DFT results

MnFe3Co4 (Im-3m) by r2SCAN meta-GGA => spin polarisation of the current, negative for the minority spin 93 %, lowest plasma frequency of any direction 5.55 eV, highest plasma frequency of any direction 5.55 eV, resistivity times mean free path 14.9 10⁻¹⁶ Ω m², resistivity times mean free path, along the best axis 14.9 10⁻¹⁶ Ω m², resistivity times mean free path, along the worst axis 14.9 10⁻¹⁶ Ω m²
cobalt monoaluminide (Imma) by r2SCAN meta-GGA => spin polarisation of the current, negative for the minority spin 62 %, lowest plasma frequency of any direction 4.78 eV, highest plasma frequency of any direction 6.30 eV, resistivity times mean free path 12.7 10⁻¹⁶ Ω m², resistivity times mean free path, along the best axis 10.5 10⁻¹⁶ Ω m², resistivity times mean free path, along the worst axis 19.9 10⁻¹⁶ Ω m²
Th3ZrNi4 (Pmm2) by r2SCAN meta-GGA => spin polarisation of the current, negative for the minority spin 0.00 %, lowest plasma frequency of any direction 2.61 eV, highest plasma frequency of any direction 3.87 eV, resistivity times mean free path 17.3 10⁻¹⁶ Ω m², resistivity times mean free path, along the best axis 12.4 10⁻¹⁶ Ω m², resistivity times mean free path, along the worst axis 25.1 10⁻¹⁶ Ω m²
PrRu2Si2 (P4/nmm) by r2SCAN meta-GGA => spin polarisation of the current, negative for the minority spin 0.00 %, lowest plasma frequency of any direction 3.12 eV, highest plasma frequency of any direction 4.40 eV, resistivity times mean free path 14.0 10⁻¹⁶ Ω m², resistivity times mean free path, along the best axis 11.9 10⁻¹⁶ Ω m², resistivity times mean free path, along the worst axis 21.6 10⁻¹⁶ Ω m²
SrIr<sub>2</sub> (Fd-3m) by r2SCAN meta-GGA => spin polarisation of the current, negative for the minority spin 28 %, lowest plasma frequency of any direction 3.58 eV, highest plasma frequency of any direction 3.58 eV, resistivity times mean free path 17.1 10⁻¹⁶ Ω m², resistivity times mean free path, along the best axis 17.1 10⁻¹⁶ Ω m², resistivity times mean free path, along the worst axis 17.1 10⁻¹⁶ Ω m²
ThNi (Cmcm) by r2SCAN meta-GGA => spin polarisation of the current, negative for the minority spin -9 %, lowest plasma frequency of any direction 3.89 eV, highest plasma frequency of any direction 4.63 eV, resistivity times mean free path 14.4 10⁻¹⁶ Ω m², resistivity times mean free path, along the best axis 11.9 10⁻¹⁶ Ω m², resistivity times mean free path, along the worst axis 17.0 10⁻¹⁶ Ω m²
ordered Hf<sub>0.5</sub>Zr<sub>0.5</sub>Ni (Pmc2<sub>1</sub>) by r2SCAN meta-GGA => spin polarisation of the current, negative for the minority spin 0.00 %, lowest plasma frequency of any direction 2.83 eV, highest plasma frequency of any direction 3.54 eV, resistivity times mean free path 17.4 10⁻¹⁶ Ω m², resistivity times mean free path, along the best axis 14.3 10⁻¹⁶ Ω m², resistivity times mean free path, along the worst axis 22.2 10⁻¹⁶ Ω m²
Ru<sub>5</sub>GaAl<sub>7</sub> (I4mm) by r2SCAN meta-GGA => spin polarisation of the current, negative for the minority spin 0.00 %, lowest plasma frequency of any direction 2.02 eV, highest plasma frequency of any direction 4.37 eV, resistivity times mean free path 22.6 10⁻¹⁶ Ω m², resistivity times mean free path, along the best axis 16.9 10⁻¹⁶ Ω m², resistivity times mean free path, along the worst axis 66.9 10⁻¹⁶ Ω m²
Mo<sub>3</sub>Si<sub>4</sub> (I4/mmm) by r2SCAN meta-GGA => spin polarisation of the current, negative for the minority spin 0.00 %, lowest plasma frequency of any direction 2.33 eV, highest plasma frequency of any direction 2.37 eV, resistivity times mean free path 34.5 10⁻¹⁶ Ω m², resistivity times mean free path, along the best axis 34.2 10⁻¹⁶ Ω m², resistivity times mean free path, along the worst axis 35.3 10⁻¹⁶ Ω m²
MnCo4Ga3 (Pmmm) by r2SCAN meta-GGA => spin polarisation of the current, negative for the minority spin 25 %, lowest plasma frequency of any direction 2.32 eV, highest plasma frequency of any direction 3.94 eV, resistivity times mean free path 18.1 10⁻¹⁶ Ω m², resistivity times mean free path, along the best axis 13.3 10⁻¹⁶ Ω m², resistivity times mean free path, along the worst axis 42.4 10⁻¹⁶ Ω m²
HfFeAl (Cmcm) by r2SCAN meta-GGA => spin polarisation of the current, negative for the minority spin 9 %, lowest plasma frequency of any direction 2.64 eV, highest plasma frequency of any direction 3.23 eV, resistivity times mean free path 18.2 10⁻¹⁶ Ω m², resistivity times mean free path, along the best axis 15.3 10⁻¹⁶ Ω m², resistivity times mean free path, along the worst axis 22.7 10⁻¹⁶ Ω m²
WOsIr<sub>2</sub> (Cmcm) by r2SCAN meta-GGA => spin polarisation of the current, negative for the minority spin 0.00 %, lowest plasma frequency of any direction 4.30 eV, highest plasma frequency of any direction 4.69 eV, resistivity times mean free path 14.1 10⁻¹⁶ Ω m², resistivity times mean free path, along the best axis 12.5 10⁻¹⁶ Ω m², resistivity times mean free path, along the worst axis 16.0 10⁻¹⁶ Ω m²